Q: What does DFT-PBEsol give for Nb₅S₂SeTe (space group Cm)?
A: The mean nearest-neighbour (NN) distance of selenium for a coordination number of 6 is 2.704 Å and the mean nearest-neighbour (NN) distance of tellurium for a coordination number of 6 is 2.838 Å.